Computed values

Within r²SCAN+rVV10, BiOS (I4/mmm, no. 139) (remark: elastically unstable) is found to have a density ρ of 7.64 g/cm^3.

Ag2Mo3O10 (C2/m, no. 12) was studied in r2SCAN, where its density ρ equals 4.76 g/cm^3.

Within r2SCAN, Zr7Co2Se2 (Imm2, no. 44) is found to have a density ρ of 7.05 g/cm^3.

Ba6SnO2 (C2/m, no. 12) was studied in r²SCAN+rVV10 (remark: elastically unstable), where its density ρ equals 4.39 g/cm^3.

C8H16CuF6N4O4V (P2/c, no. 13) was studied in r²SCAN+rVV10, where its density ρ equals 1.97 g/cm^3.

MgCoP2O7 (C2) was studied in r²SCAN+U, where its density ρ equals 3.61 g/cm^3.

Within r2SCAN, Mg3Ni2In7 (Cmmm, no. 65) is found to have a density ρ of 6.44 g/cm^3.

NpS (neptunium monosulfide) (Fm-3m, no. 225) was studied in r2SCAN, where its density ρ equals 9.84 g/cm^3.